Simulation summary

one NO molecule on free-standing monolayer h-BN with a ten-atom, two-ring pore whose 8 edge atoms are each terminated by one H, at the top of the barrier to passing through, sides of the relaxed defect inequivalent, one called upper by r2SCAN+rVV10 -> N-O bond length in the molecule 1.161 Å, widening of the opening (mean in-plane move of the nearest atoms away from the guest) 0.09 Å, largest displacement of an atom of the sheet 0.97 Å, deformation energy of the sheet 0.11 eV, net spin moment 1 μB